At the r²SCAN+rVV10 level, scheelite-type ReTlO₄ (remark: without LO-TO splitting) shows a maximum zone-center phonon frequency (no LO-TO splitting) of 985 1/cm. According to DFT (r2SCAN), IO2F (C2) (remark: without LO-TO splitting) has a maximum zone-center phonon frequency (no LO-TO splitting) of 879 1/cm. At the DFT (r2SCAN) level, tetragonal ZrNa₆O₅ (I4mm) (remark: without LO-TO splitting) shows a maximum zone-center phonon frequency (no LO-TO splitting) of 646 1/cm. At the DFT (r2SCAN) level, cubic CsYS₂O₆ (Pa-3) (remark: without LO-TO splitting) shows a maximum zone-center phonon frequency (no LO-TO splitting) of 1036 1/cm.